4H hexagonal Ag, +2% biaxial strain in the (0001) plane, other dimensions held by DFT (LDA) → DOS near E_F (about ±0.2 eV) 0.273 states/eV per atom, mean Fermi speed 13.50 10⁵ m/s, mean in-plane stress σ_∥ (positive = tensile) 5.386 GPa
W2GaC (P63/mmc), at 6 GPa by HSE12 → DOS near E_F (about ±0.2 eV) 0.366 states/eV per atom
Co2NbSi2 (I4/mmm) by BLYP → DOS near E_F (about ±0.2 eV) 0.495 states/eV per atom
Al4GaInPd4 (C2/m) by SOGGA → DOS near E_F (about ±0.2 eV) 0.255 states/eV per atom
Sn3C2Si3 (P3m1) by WC → DOS near E_F (about ±0.2 eV) 0.324 states/eV per atom
Al6CuRh (P4/mmm) by hybrid DFT (HSE06) → DOS near E_F (about ±0.2 eV) 0.338 states/eV per atom
ZrNi2P2 (I4/mmm), +1% biaxial strain in the (100) plane by DFT (r2SCAN) → DOS near E_F (about ±0.2 eV) 0.371 states/eV per atom, ΔE vs. the undeformed cell 2.833 meV per atom, mean in-plane stress σ_∥ (positive = tensile) 3.275 GPa
Cd3La2Ca (P4/mmm), on the lattice of CaLa2Zn3 by BEEF-vdW → DOS near E_F (about ±0.2 eV) 0.944 states/eV per atom
GaPd2Y3 (P4/mmm) by DFT (r2SCAN) → DOS near E_F (about ±0.2 eV) 0.521 states/eV per atom, ħω_p (directional average) 4.772 eV, ħω_p,ab 5.029 eV, free-carrier plasma energy in the c direction 4.212 eV, mean ρ_0 × λ over crystal directions 13.44 10⁻¹⁶ Ω m², ρλ perpendicular to the c-axis 11.89 10⁻¹⁶ Ω m²
RhTi2 (I4/mmm), -1% uniaxial strain along [001] by DFT (r2SCAN) → DOS near E_F (about ±0.2 eV) 0.439 states/eV per atom, mean Fermi speed 4.242 10⁵ m/s, ΔE vs. the undeformed cell 0.887 meV per atom, uniaxial stress (+ tensile, − compressive) -1.910 GPa
Ti2S (P63/mmc) by DFT (LDA) → DOS near E_F (about ±0.2 eV) 0.667 states/eV per atom
Zr2NaSbTe2 (R-3m) by TPSS → DOS near E_F (about ±0.2 eV) 0.374 states/eV per atom